{"formula": "Sc in place of one Al atom in the top plane of the Al-terminated Al3Ti(110) surface", "xc": "rev-vdW-DF2", "height of Sc above the clean surface's top atoms [Å]": 0.43, "displacement of Sc from the lattice site [Å]": 0.43, "distance from Sc to the nearest Al [Å]": 2.82, "distance from Sc to the nearest Ti [Å]": 3.06, "Bader charge of Sc [e]": 1.08, "largest displacement of a host atom [Å]": 0.15}